## NbAs2 [I4/mmm], (110) surface, 12.0 Å film
DFT (PBEsol) results
density of states N(E) averaged over approximately E_F ± 0.2 eV: 0.503 states/eV per atom

## NiCo2Si6 [#139]
DFT (PBE) results
density of states N(E) averaged over approximately E_F ± 0.2 eV: 0.244 states/eV per atom

## PdMgO2 [#166]
r2SCAN meta-GGA results
density of states N(E) averaged over approximately E_F ± 0.2 eV: 1.286 states/eV per atom
mean Fermi velocity ⟨v_F⟩: 1.559 10⁵ m/s

## (111)-oriented L12 FeNi3 surface, 8.1 Å thin film
DFT (PBEsol) results
density of states N(E) averaged over approximately E_F ± 0.2 eV: 0.818 states/eV per atom
DOS spin polarization near E_F: -67.70 %
largest atomic spin magnetic moment: 2.912 Bohr magnetons

## Sn2CdNi, (10-10) film, thickness t ≈ 7 Å (ordered-cell indices), Ge substitution at the outermost Sn sites
DFT-LDA results
density of states N(E) averaged over approximately E_F ± 0.2 eV: 0.488 states/eV per atom

## D019 Mg0.25Cd0.75 [#194]
DFT (PBE) results
density of states N(E) averaged over approximately E_F ± 0.2 eV: 0.277 states/eV per atom

## (100)-oriented Cu2AgNi surface [#119], 7.4 Å thin film
r2SCAN meta-GGA results
density of states N(E) averaged over approximately E_F ± 0.2 eV: 0.551 states/eV per atom

## CoNiSi4 [R-3m], (11-20) surface, 5.6 Å film
DFT (PBE) results
density of states N(E) averaged over approximately E_F ± 0.2 eV: 0.571 states/eV per atom

## Cu2Sb-type MnAlGe [P4/nmm]
vdW-DF2 results
density of states N(E) averaged over approximately E_F ± 0.2 eV: 0.514 states/eV per atom
DOS spin polarization near E_F: -5.14 %
largest atomic spin magnetic moment: 2.090 Bohr magnetons
expt.: ordered moment 1.7 μB (Cu2Sb type, for Mn, M(I) site)

## C54 TiGe2 [Fddd], (010) surface, 8.5 Å film
DFT (PBE) results
density of states N(E) averaged over approximately E_F ± 0.2 eV: 0.538 states/eV per atom

## (110)-oriented Al4Co3Ru surface [#123], 10.1 Å thin film
DFT (PBE) results
density of states N(E) averaged over approximately E_F ± 0.2 eV: 0.720 states/eV per atom

## NbSe2 [#194], sheet, 2L
DFT-LDA results
density of states N(E) averaged over approximately E_F ± 0.2 eV: 0.900 states/eV per atom

## Nb2Mo3 [C2/m], (110) surface, 12.7 Å film
r2SCAN meta-GGA results
density of states N(E) averaged over approximately E_F ± 0.2 eV: 0.739 states/eV per atom

## MnCdSSe [#160]
DFT (PBEsol) results
remark: not the ground state; doubtful
density of states N(E) averaged over approximately E_F ± 0.2 eV: 0.181 states/eV per atom
DOS spin polarization near E_F: 38.67 %

## (11-20)-oriented AgCo surface [#166], 6.7 Å thin film
DFT (PBEsol) results
density of states N(E) averaged over approximately E_F ± 0.2 eV: 1.044 states/eV per atom
DOS spin polarization near E_F: -72.88 %
largest atomic spin magnetic moment: 1.829 Bohr magnetons

## AuCuSn2 [Pnnm], (010) surface, 3.6 Å film
DFT-LDA results
density of states N(E) averaged over approximately E_F ± 0.2 eV: 0.520 states/eV per atom

## Li, (110) film, ca. 7 Å thick, outermost lithium exchanged for silver
DFT (PBEsol) results
density of states N(E) averaged over approximately E_F ± 0.2 eV: 0.336 states/eV per atom

## (110)-oriented L10 NiFe surface [#123], 3.5 Å thin film
DFT (PBE) results
density of states N(E) averaged over approximately E_F ± 0.2 eV: 1.036 states/eV per atom
DOS spin polarization near E_F: -66.69 %
largest atomic spin magnetic moment: 2.903 Bohr magnetons

## InCr2 [#139]
DFT-LDA results
density of states N(E) averaged over approximately E_F ± 0.2 eV: 0.932 states/eV per atom
mean Fermi velocity ⟨v_F⟩: 2.820 10⁵ m/s

## ordered Ta0.5Nb0.5Se4 [#89]
r2SCAN meta-GGA results
density of states N(E) averaged over approximately E_F ± 0.2 eV: 0.222 states/eV per atom

## SbTaSe4 [#8], sheet, 2L
DFT-LDA results
density of states N(E) averaged over approximately E_F ± 0.2 eV: 0.304 states/eV per atom

## (10-11)-oriented Cu4Ni surface [#166], 4.3 Å thin film
DFT (PBE) results
density of states N(E) averaged over approximately E_F ± 0.2 eV: 0.593 states/eV per atom

## TaWS3Se [C2/m], sheet, 1 layer
rev-vdW-DF2 results
density of states N(E) averaged over approximately E_F ± 0.2 eV: 0.481 states/eV per atom

## 2H-TaS2 [P63/mmc], sheet, 4 layers
PBE+D3(BJ) results
density of states N(E) averaged over approximately E_F ± 0.2 eV: 0.749 states/eV per atom

## VWMoSi6 [Fmm2], (100) surface, 6.8 Å film
DFT (PBE) results
density of states N(E) averaged over approximately E_F ± 0.2 eV: 0.901 states/eV per atom

## Ni2Si [Pnma], (010) surface, 7.4 Å film
DFT (PBEsol) results
density of states N(E) averaged over approximately E_F ± 0.2 eV: 0.553 states/eV per atom

## Ca2CuO2Cl2 [I4/mmm], (100) surface, 7.7 Å film
DFT (PBEsol) results
density of states N(E) averaged over approximately E_F ± 0.2 eV: 0.313 states/eV per atom

## FeN, (110) film, ca. 9 Å thick, outermost iron exchanged for manganese
DFT-LDA results
density of states N(E) averaged over approximately E_F ± 0.2 eV: 0.511 states/eV per atom

## (110)-oriented NiW surface [#123], 5.6 Å thin film
DFT (PBEsol) results
density of states N(E) averaged over approximately E_F ± 0.2 eV: 1.064 states/eV per atom

## MnP-type PtGe [#62]
DFT (PBEsol) results
density of states N(E) averaged over approximately E_F ± 0.2 eV: 0.242 states/eV per atom

## MoP [P-6m2], (11-20) surface, 8.0 Å film
DFT (PBEsol) results
density of states N(E) averaged over approximately E_F ± 0.2 eV: 0.889 states/eV per atom

## GeSe2 [#164], sheet, 4L
PBE+D3(BJ) results
density of states N(E) averaged over approximately E_F ± 0.2 eV: 0.271 states/eV per atom